We ran r²SCAN+rVV10 on Ba2S in P4/nmm, tetragonal and found that its bulk modulus K is 22 GPa. When Sc2TeSe in R-3m, rhombohedral is calculated with r²SCAN, the bulk modulus K is 76 GPa. We ran r²SCAN on ThRu in Cmcm and found that its bulk modulus K is 120 GPa. When Zr2TiSe4 in C2/m is calculated with r²SCAN, the bulk modulus K is 73 GPa.